DFT results

## zinc blende ZnS (F-43m), carbon on the zinc site
r2SCAN results
Bader charge on C for defect charge state q = +2: -0.34 e
Bader charge on C for defect charge state q = +1: -0.28 e
Bader charge on C for defect charge state q = 0: -0.54 e
Bader charge on C for defect charge state q = -1: -0.53 e
Bader charge on C for defect charge state q = -2: -0.72 e

## GaAlSb$_{2}$ (P-4m2), carbon on the gallium site, an ordered alloy
r2SCAN+rVV10 results
Bader charge on C for defect charge state q = 0: -1.01 e
Bader charge on C for defect charge state q = -1: -0.91 e